Calculated properties

## Al4AsP3 [P-43m]
RPBE results
direction-averaged hole mass m_h (harmonic mean): 0.317 m_0
energy relative to the composition-weighted average of AlAs and AlP in their F-43m forms: 6.294 meV atom⁻¹

## ordered MgS0.875Se0.125 [#156], neutral missing sulfur atom (site 6 of 7), 48-atom supercell, referenced to the pure elements
DFT (PBE) results
remark: doubtful: it includes the strain energy of another functional's geometry
E_f: 3.9 eV

## RbSn4P3O12 [#219]
MACE-MPA-0 (machine-learned potential) results
bulk elastic modulus: 21 GPa

## TaNbO5 (100) [#31], film thickness 9.5 Å
HSE06@PBE results
VBM depth below vacuum: 7.3 eV

## GaAl3B2N6 [#8], neutral native aluminum interstitial, 36-atom supercell, referenced to the pure elements
r2SCAN meta-GGA results
remark: doubtful: it includes the strain energy of another functional's geometry
E_f: 1.9 eV

## face-centered cubic copper, neutral vacancy, 27-atom simulation cell
DFT (PBE) results
mean outward displacement of first-shell atoms from the defect site: -0.024 Å
largest atomic shift in the host crystal: 0.024 Å

## thortveitite-type magnesium pyroarsenate (110) [#12], film thickness 15.5 Å
r2SCAN meta-GGA results
calculated E_g: 4.3 eV

## PdNiGeSi [#11]
DFT (PBEsol) results
atomic volume: 14 Å3/atom